Calculations on tetragonal Ag3Ga2P3 (P-4m2) with r2SCAN+rVV10 yield a density of 6.25 g/cm³, an energy above competing phases of 239 meV/atom, a cohesive energy of 3.30 eV/atom and a states at Fermi level of 0.27 per eV per atom.

With DFT (r2SCAN), we obtain for InTa2N2 (P-3) a formation energy of -0.96 eV per atom.

Calculations on Na4PdPtTe4 (Pmc21) with r2SCAN+rVV10 yield a formation energy of -0.78 eV per atom.

With r2SCAN+rVV10, we obtain for monoclinic LaHfSbO6 (C2) a net magnetic moment of 0.00 μB per atom.

With r2SCAN+U, we obtain for orthorhombic MnFeSbO6 (Pmn21) a formation energy of -1.71 eV per atom.

With HSEsol, we obtain for monoclinic K2Ta3Br9 (C2/m) a volume of 29.6 Å³ per atom.

With DFT (r2SCAN), we obtain for CaC2 (I4/mmm) a net magnetic moment of 0.00 μB per atom.

Calculations on tetragonal Mn2Co2Al3 (I4/mmm) with DFT (r2SCAN) yield a net magnetic moment of 0.00 μB per atom.